Q: What does r2SCAN+rVV10 give for Sc3ReC4 in Immm?
A: The maximum Drude plasma frequency is 3.62 eV and the maximum-to-median ratio of the three principal plasma frequencies is 1.7.

Q: What does r2SCAN+rVV10 give for Zr3NiN in Cmcm?
A: The maximum Drude plasma frequency is 3.70 eV and the maximum-to-median ratio of the three principal plasma frequencies is 1.1.